Calculations on diffusion of subsurface H toward the stepped Rh(211) surface (absorbed H (up to 2.15 Å deep) to adsorbed, each in its lowest-energy site, 1.4 atoms/nm², over-barrier hopping only) with r2SCAN+rVV10 + harmonic transition-state theory on rescaled rev-vdW-DF2 geometries and vibrations (remark: the same calculation in rev-vdW-DF2 missed its lab check; the slab may have a lower magnetic state) yield a log10 of the rate constant in s⁻¹ (200 °C) of 11.6, a log10 of the rate constant in s⁻¹ (300 °C) of 11.8 and a log10 of the rate constant in s⁻¹ (400 °C) of 12.0.